Simulation summary

zinc-blende GaSb (space group F-43m) / GGA-PBEsol / lattice parameter a: 6.115 Å [experimental value: a = 6.09 Å (cubic, single crystal)]
Ge3SSeTe(11-20) slab (space group P3m1), slab thickness = 7.9 Å / DFT-LDA / EA: 4.29 eV
In (space group Cmce), (001) surface, 7.6 Å film / GGA-PBEsol / WF: 4.00 eV [experimental value: In (tetragonal, I4/mmm): work function 4.12 eV]
Nb4As3P (space group Cm), C substituting for P, 1 in 6 / PET-OMAD-S (machine-learned potential) / ΔE<sub>sub</sub>: 2.44 eV
W<sub>2</sub>Se<sub>3</sub>Te (space group P-1) / HSE06@PBE / theoretical maximum gap around the Fermi energy: 1.297 eV / theoretical E<sub>LUMO</sub> − E<sub>HOMO</sub>: 1.297 eV
Ga<sub>2</sub>Al<sub>2</sub>SiO<sub>8</sub> (0 0 1) surface (space group C2/m), d<sub>slab</sub> = 22.4 Å / GGA-PBEsol / E<sub>vac</sub> − E<sub>VBM</sub>: 6.61 eV
Li2TiSiO5 (space group P4/nmm) / revTPSS / electron effective mass: 1.99 m_e
CoCuSn2 (space group P-3m1), neutral Sn-on-Cu antisite, 36-atom cell / r²SCAN / density of states within about 0.4 eV of the Fermi energy: 0.549 states/eV per atom
YN (yttrium nitride) (space group P6<sub>3</sub>/mmc), carbon at the nitrogen position, 1/24 substitution / r²SCAN / theoretical maximum gap around the Fermi energy: 0.522 eV / theoretical E<sub>LUMO</sub> − E<sub>HOMO</sub>: 0.522 eV [experimental value: undoped YN (Fm-3m): band gap 1.5 eV]
SnSiO4 (space group Cmmm) / GGA-PBEsol / volume per atom: 9.9 Å3/atom
Nb<sub>4</sub>VSe<sub>8</sub> (space group P6<sub>3</sub>/mmc), sulfur at the selenium position (3-fold site), 1/16 substitution / r²SCAN / ΔE<sub>sub</sub>: -0.42 eV
CsLaNF (11-20) surface (space group R3m), d<sub>slab</sub> = 5.8 Å / PBE0@PBE / theoretical energy band gap: 2.10 eV